Computed values

| compound | method | remark | result |
|---|---|---|---|
| Ti5Si3(10-10) (P63/mcm)/HfZrO4(001) (P21) [ferroelectric hafnia (100)] junction | r2SCAN+rVV10 | this method failed a lab check: work of separation | interfacial work of separation 2.72 J m-2 |
| Cr3Si(111) (Pm-3n)/ThN(111) (Fm-3m) junction | r2SCAN+rVV10 | - | interfacial work of separation 4.12 J m-2; d_min (film–substrate) 2.86 angstrom; work function difference (Cr3Si minus ThN) 0.91 eV |
| Fm-3m HfN(100) on P42/mnm MgF2(100) | r2SCAN+rVV10 | this method failed a lab check: work of separation | interfacial work of separation 0.87 J m-2 |
| Co2MnSn(111) (Fm-3m)/BaMg2P2(0001) (P-3m1) junction | r2SCAN+rVV10 | this method failed a lab check: work of separation | interfacial work of separation 3.14 J m-2 |
| Pm-3m Sc3InN(100) on Pm-3m TaIr3(100) | r2SCAN+rVV10 | - | interfacial work of separation 4.74 J m-2; d_min (film–substrate) 2.22 angstrom; work function difference (Sc3InN minus TaIr3) -1.69 eV |
| P6/mmm TaB2(0001) on Fddd RuGa2(001) | r2SCAN+rVV10 | this method failed a lab check: work of separation | interfacial work of separation 4.64 J m-2 |
| Fm-3m ZrO2(111) on R-3 Ba2BiSbO6(0001) | r2SCAN+rVV10 | - | interfacial work of separation 0.29 J m-2; d_min (film–substrate) 2.96 angstrom; interfacial dipole shift -0.04 eV |
| P-3m1 Ta2C(01-11) on P42/mnm SnO2(101) | r2SCAN+rVV10 | this method failed a lab check: work of separation | interfacial work of separation 4.07 J m-2 |
| TiN(001)/ZrSiO4(101) (zircon structure) stack | r2SCAN+rVV10 | this method failed a lab check: a work of adhesion's change between two substrates | interfacial work of separation 1.24 J m-2; work of adhesion (capped at twice the metal surface energy) 1.24 J m-2; wetting angle 108 deg |
| TiO(20-1) (C2/m)/ZnTe(110) (F-43m) junction | r2SCAN+rVV10 | this method failed a lab check: work of separation | interfacial work of separation 1.04 J m-2 |
| TiN(001)/NiSi2(110) (fluorite structure) stack | r2SCAN+rVV10 | - | interfacial work of separation 1.66 J m-2; work of adhesion (capped at twice the metal surface energy) 1.66 J m-2; wetting angle 94 deg; interfacial distance 2.53 angstrom |
| BiVO4(110) (C2/c)/Ho2O2Se(0001) (P-3m1) junction | r2SCAN+rVV10 | - | interfacial work of separation 0.84 J m-2; d_min (film–substrate) 2.20 angstrom; interfacial dipole shift -0.43 eV |
| R-3m Ba2NF(0001) on I4/m Ga2Te5(100) | r2SCAN+rVV10 | - | interfacial work of separation 0.41 J m-2; d_min (film–substrate) 3.05 angstrom; interfacial dipole shift -1.91 eV |
| FeSi(100) (P213)/SrTe(100) (Fm-3m) junction | r2SCAN+rVV10 | - | interfacial work of separation 1.03 J m-2; d_min (film–substrate) 2.74 angstrom; interfacial dipole shift 1.09 eV |
| HfO2(010) (Pbca)/HfSe3(001) (P21/m) junction | r2SCAN+rVV10 | - | interfacial work of separation 0.39 J m-2; d_min (film–substrate) 2.91 angstrom; interfacial dipole shift 0.87 eV |
| Cu2ZnGeS4(110) (I-42m)/Lu2SiO5(20-1) (C2/c) junction | r2SCAN+rVV10 | - | interfacial work of separation 0.78 J m-2; d_min (film–substrate) 1.86 angstrom; interfacial dipole shift 1.06 eV |